Calculated properties

Compound	Case	Functional	Remark	Result
amorphous InGaZnO4 of low density (4.75 g/cm³)	In atom (neighbours O at 2.10, 2.14, 2.27 and 2.44 Å; H at 1.78 Å; nearest metal Ga at 3.27 Å; 1.78 Å from the defect) at an O vacancy holding one H (charge -1; as H on metal; the missing O was bonded to 3 In; nearest metals In at 2.0 Å, In at 2.6 Å, In at 2.9 Å, Zn at 3.1 Å and In at 3.6 Å)	HSE06 ΔSCF on r²SCAN geometries	not checked against measurements; a learned potential made the glass; metals trap two of the electrons, and in HSE06 such forms are almost never as stable as charge +1; without the cell's charged background, about 0.2 eV higher per unit of positive charge	ΔBE(In 3d) relative to the In mean in the defect-free film 0.34 eV
amorphous In-Ga-Zn oxide (In:Ga:Zn = 2:1:1)	metal with a share of the trapped electrons at an O vacancy holding one H (charge -1; with two electrons trapped on metals)	LAK ΔSCF on r²SCAN geometries	not checked against measurements; a learned potential made the glass; without the cell's charged background, about 0.2 eV higher per unit of positive charge; most sites may ionize in a larger cell; some sites aren't minima in HSE06; some sites include a lasting rearrangement of the glass; most sites are probably less stable than at charge +1	In 3d XPS binding-energy shift from the element's average in the defect-free film (mean over 17 In-occupied sites) -0.47 eV; lower end of the range of In 3d binding-energy shifts ΔE$_b$ at 17 In sites (zero at the In mean of the film without defects) -0.81 eV; In 3d chemical shift with respect to the average In 3d binding energy in the defect-free film, highest of 17 sites where that atom is indium -0.12 eV; In 3d BE shift vs. the defect-free film's In mean (average of the 4 sites with 3 O as bonded neighbors) -0.51 eV; In 3d BE shift vs. the defect-free film's In mean (average of the 10 sites with 4 O as bonded neighbors) -0.42 eV
amorphous indium zinc oxide with an atomic In:Zn ratio of 1:1	In atom (neighbours O at 2.04, 2.06 and 2.10 Å; H at 1.75 Å; nearest metal Zn at 2.97 Å; 1.75 Å from the defect) at interstitial H (charge -1; as H on metal; nearest metals In at 1.7 Å, In at 1.9 Å, In at 2.7 Å, In at 2.8 Å and In at 3.4 Å)	LAK ΔSCF on r²SCAN geometries	not checked against measurements; a learned potential made the glass; usually not the lowest form at this charge; without the cell's charged background, about 0.2 eV higher per unit of positive charge	ΔBE(In 3d) relative to the In mean in the defect-free film 0.43 eV
amorphous 10:1:1 indium-gallium-zinc oxide	In atom (with a share of the trapped electrons; neighbours O at 2.10, 2.11, 2.16 and 2.29 Å; nearest metal In at 3.20 Å; 2.28 Å from the defect) at an O vacancy (charge 0; the missing O was bonded to 3 In; nearest metals In at 1.8 Å, In at 2.3 Å, In at 2.3 Å, In at 3.1 Å and In at 3.6 Å)	r²SCAN ΔSCF	not checked against measurements; a learned potential made the glass; it may ionize in a larger cell	ΔBE(In 3d) relative to the In mean in the defect-free film -0.25 eV
a-In$_2$O$_3$	In atom (neighbours O at 2.03, 2.10, 2.16, 2.20 and 2.25 Å; nearest metal In at 3.32 Å; 2.56 Å from the defect) at interstitial H (charge +1; as a hydroxyl; nearest metals In at 2.6 Å, In at 2.7 Å, In at 2.8 Å, In at 2.9 Å and In at 3.1 Å)	HSE06 ΔSCF on r²SCAN geometries	not checked against measurements; a learned potential made the glass; without the cell's charged background, about 0.2 eV higher per unit of positive charge	ΔBE(In 3d) relative to the In mean in the defect-free film 0.40 eV
amorphous In-Zn oxide (In:Zn = 2:1)	In atom (neighbours O at 2.09, 2.11, 2.13 and 2.58 Å; H at 1.88 Å; nearest metal In at 3.37 Å; 1.88 Å from the defect) at an O vacancy holding one H (charge +1; as H on metal; the missing O was bonded to 3 In; nearest metals In at 2.0 Å, In at 2.1 Å, In at 2.8 Å, In at 3.3 Å and In at 3.7 Å)	r²SCAN ΔSCF	not checked against measurements; a learned potential made the glass; without the cell's charged background, about 0.2 eV higher per unit of positive charge	ΔBE(In 3d) relative to the In mean in the defect-free film 0.51 eV
amorphous 5:1:6 indium-gallium-zinc oxide	In atom (neighbours O at 2.06, 2.09, 2.15, 2.17 and 2.19 Å; nearest metal Zn at 2.98 Å; 2.52 Å from the defect) at interstitial H (charge +1; as a hydroxyl; nearest metals In at 2.5 Å, In at 2.7 Å, In at 2.7 Å, Zn at 2.8 Å and Zn at 3.0 Å)	HSE06 ΔSCF on r²SCAN geometries	not checked against measurements; a learned potential made the glass; without the cell's charged background, about 0.2 eV higher per unit of positive charge	ΔBE(In 3d) relative to the In mean in the defect-free film 0.19 eV
amorphous 2:3:1 indium-gallium-zinc oxide	In atom (with a share of the trapped electrons; neighbours O at 2.08, 2.15 and 2.20 Å; nearest metal Ga at 2.75 Å; 1.77 Å from the defect) at an O vacancy (charge 0; the missing O was bonded to 1 In and 3 Ga; nearest metals In at 1.8 Å, Ga at 2.0 Å, Ga at 2.3 Å, Ga at 2.3 Å and Zn at 3.5 Å)	HSE06 ΔSCF on r²SCAN geometries	not checked against measurements; a learned potential made the glass	ΔBE(In 3d) relative to the In mean in the defect-free film -0.99 eV
amorphous indium zinc oxide with an atomic In:Zn ratio of 1:3	In atom (neighbours O at 2.06, 2.14, 2.22 and 2.28 Å; H at 1.77 Å; nearest metal Zn at 3.04 Å; 1.77 Å from the defect) at an O vacancy holding two H (charge 0; as two H on metals; the missing O was bonded to 3 In and 1 Zn; nearest metals In at 2.1 Å, Zn at 2.1 Å, In at 2.2 Å, In at 2.6 Å and Zn at 2.9 Å)	HSE06 ΔSCF on r²SCAN geometries	not checked against measurements; a learned potential made the glass	ΔBE(In 3d) relative to the In mean in the defect-free film 0.12 eV
amorphous Al$_2$O$_3$/amorphous In$_3$GaZn$_2$O$_8$ heterostructure	In atom (bonded to 5 O at 2.05 to 2.17 Å; 2.2 Å from the defect's centre; 1.1 Å into the amorphous In3GaZn2O8 from the interface) at an O vacancy (charge +2; 0.1 Å into the amorphous In3GaZn2O8 from the interface) in a stack	PBEsol ΔSCF on HSE06 geometries	atoms' shifts narrowly missed their lab check; one small model of the interface; includes a wider rearrangement of the stack; atoms move off their sites	In 3d binding energy shift relative to the average inside the defect-free amorphous In$_3$GaZn$_2$O$_8$ 0.35 eV; In 3d initial-state shift with respect to the average binding energy in the interior of the amorphous In$_3$GaZn$_2$O$_8$ without the defect 0.19 eV; screening contribution to the In 3d binding-energy shift with respect to the average inside the a-In$_3$GaZn$_2$O$_8$ without the defect 0.16 eV
amorphous 3:1:2 indium-gallium-zinc oxide	In atom (neighbours O at 2.03, 2.08, 2.10, 2.16 and 2.49 Å; nearest metal Zn at 3.25 Å), defect-free quenched configuration #3	r²SCAN ΔSCF	not checked against measurements; a learned potential made the glass	ΔBE(In 3d) relative to the In mean in the defect-free film -0.15 eV
amorphous 3:2:1 indium-gallium-zinc oxide	In atom (neighbours O at 2.11, 2.15, 2.17, 2.23 and 2.25 Å; H at 1.93 Å; nearest metal In at 3.09 Å; 1.93 Å from the defect) at an O vacancy holding one H (charge +1; as H on metal; the missing O was bonded to 2 In and 2 Ga; nearest metals Ga at 2.1 Å, In at 2.2 Å, In at 2.2 Å, Ga at 2.4 Å and In at 3.5 Å)	r²SCAN ΔSCF	not checked against measurements; a learned potential made the glass; without the cell's charged background, about 0.2 eV higher per unit of positive charge	ΔBE(In 3d) relative to the In mean in the defect-free film 0.00 eV
amorphous indium gallium oxide with an atomic In:Ga ratio of 3:1	In atom (with a share of the trapped electrons; neighbours O at 2.12, 2.16, 2.17, 2.20 and 2.47 Å; nearest metal Ga at 2.77 Å; 3.69 Å from the defect) at an O vacancy holding one H (charge -1; as H on metal; the missing O was bonded to 3 In and 1 Ga; nearest metals In at 2.1 Å, Ga at 2.2 Å, In at 2.5 Å, In at 2.7 Å and In at 3.7 Å)	r²SCAN ΔSCF	not checked against measurements; a learned potential made the glass; it may ionize in a larger cell; metals trap two of the electrons, and in HSE06 such forms are almost never as stable as charge +1; without the cell's charged background, about 0.2 eV higher per unit of positive charge	ΔBE(In 3d) relative to the In mean in the defect-free film -0.61 eV
amorphous indium zinc oxide with an atomic In:Zn ratio of 5:1	In atom (neighbours O at 2.10, 2.10, 2.15 and 2.19 Å; H at 1.87 Å; nearest metal Zn at 2.92 Å; 1.87 Å from the defect) at interstitial H (charge -1; as H on metal; nearest metals In at 1.9 Å, In at 2.0 Å, In at 2.2 Å, In at 3.2 Å and Zn at 3.3 Å)	r²SCAN ΔSCF	not checked against measurements; a learned potential made the glass; usually not the lowest form at this charge; without the cell's charged background, about 0.2 eV higher per unit of positive charge	ΔBE(In 3d) relative to the In mean in the defect-free film 0.20 eV
amorphous In-Ga oxide (In:Ga = 1:1)	In atom (with a share of the trapped electrons; neighbours O at 2.12, 2.32, 2.37, 2.42 and 2.51 Å; nearest metal In at 2.93 Å; 1.87 Å from the defect) at an O vacancy holding one H (charge -1; as H on metal; the missing O was bonded to 3 In; nearest metals In at 1.7 Å, In at 1.9 Å, In at 2.4 Å, Ga at 3.4 Å and In at 3.4 Å)	HSE06 ΔSCF on r²SCAN geometries	not checked against measurements; a learned potential made the glass; metals trap two of the electrons, and in HSE06 such forms are almost never as stable as charge +1; without the cell's charged background, about 0.2 eV higher per unit of positive charge	ΔBE(In 3d) relative to the In mean in the defect-free film -0.24 eV
amorphous 4:2:3 indium-gallium-zinc oxide	In atom (with a share of the trapped electrons; neighbours O at 2.08, 2.11 and 2.13 Å; nearest metal Zn at 2.63 Å; 3.43 Å from the defect) at interstitial H (charge -1; as a hydroxyl; nearest metals Zn at 2.3 Å, Zn at 2.3 Å, Zn at 2.5 Å, In at 2.7 Å and In at 3.1 Å)	LAK ΔSCF on r²SCAN geometries	not checked against measurements; a learned potential made the glass; it may ionize in a larger cell; metals trap two of the electrons, and in HSE06 such forms are almost never as stable as charge +1; without the cell's charged background, about 0.2 eV higher per unit of positive charge	ΔBE(In 3d) relative to the In mean in the defect-free film -1.00 eV